Computed values

Crystal & Space group & Case & Functional & Remark & Interaction energy of the pair (negative for attraction) [eV] \\
\hline
Sc9Al6C2N13 & Cm & close pair & PW91 & doubtful: it includes the strain energy of another functional's geometry & -0.755 \\
Sr3In6PbAs5 & P31m & close pair & LDA & doubtful: it includes the strain energy of another functional's geometry & -0.119 \\